vdW-DF2 gives orthorhombic CdZnHg₂STe₃ (#38) (-2.4% biaxial strain in the (001) plane) an energy relative to the unstrained cell of 4.612 meV/atom and a mean in-plane stress, positive in tension of -0.868 GPa.